r2SCAN meta-GGA run on CsLi5Nb6O12 [P-3], (0001) surface finished: ionization potential = 1.81 eV
r2SCAN+rVV10 run on Bi15Ni26S16 [#6] (remark: the magnetic order is undecided) finished: largest atomic magnetic moment = 0.51 μB, magnetisation μ0M = 0.00 T, abs(P(EF)) = 0.00 %, lowest energy among non-FM spin configurations, referenced to FM = -2 meV per magnetic atom
r2SCAN meta-GGA run on sodium magnesium fluoride (NaMgF3) [#221] finished: magnetization M = 0.00 Bohr magnetons per atom
r2SCAN meta-GGA run on AlGa [#63] finished: ρ = 4.80 g/cm3, cohesive energy of the solid = 3.16 eV per atom, electronic density of states at the Fermi level N(EF) = 0.352 per eV per atom
r2SCAN meta-GGA run on LiO13Ta5 [#26] finished: ΔEf = -3.04 eV per atom
PET-MAD, on structures that it relaxed and DFT didn't run on lithium iridate (Li2IrO3) [#11], (001)-oriented surface (remark: on (001), O next to Li, H to Li and O) finished: H2O dissociation barrier from the adsorbed state, with energies and relaxed structures from a machine-learned interatomic potential = 0.18 eV, H2O dissociation TS energy from a machine-learning potential on structures it optimized = -0.76 eV
r2SCAN+U run on Cu15NaO64Sr39Th [#1] finished: ΔEf = -2.34 eV per atom
r2SCAN meta-GGA run on Ca3O16Sc8Th [#31], neutral vacancy on the O sublattice, O-rich finished: formation energy E_f = 6.78 eV
r2SCAN meta-GGA run on CRe2 [#194], (20-23)-oriented surface finished: electron work function = 4.95 eV
r2SCAN meta-GGA run on AgCd7Mg8Te16 [#1] finished: energy relative to competing phases = 28 meV/atom, electronic density of states at the Fermi level N(EF) = 0.31 per eV per atom
r2SCAN meta-GGA run on Pm8Al3N6 [P-3m1] (remark: 4f moments left out) finished: magnetization M = 0.00 Bohr magnetons per atom
r2SCAN meta-GGA run on Be2CoCu [#123], (111)-oriented surface finished: electron work function = 5.04 eV